First-principles data

We ran PBEsol on the (10-11) surface of HfZr2 in P6/mmm (10.0 Å film) and found that its electron work function is 3.91 eV.